First-principles data

[r2SCAN+rVV10] Si(100)-(2×1) surface with every surface dimer terminated by one F per atom, etch step F(g) → F (on the site's own Ge), with the surface's Si-Si and Ge-F parted, and Si-F formed (the first reaction of F• near the Ge-Si back bond of (*Si)GeF3; once the site has reacted with 2 F2; Ge in place of the reacting Si atom), 1.18 nm² surface cell (remark: this method missed its lab check on barriers; another bond may react more easily; no saddle was found; semilocal DFT tends to lower or remove radicals' barriers): barrier height measured from the initial state of the reaction path = 0.00 eV
[LAK on r2SCAN geometries] amorphous In-Ga mixed oxide with a molar In-to-Ga ratio of 3:1, O atom (bonded to 3 In and 1 Ga at 1.97 to 2.32 Å), sample 6, generated by quenching, no defect introduced (remark: such values missed their lab check; a learned potential made the glass): NQCC C_Q for ¹⁷O = 2.23 MHz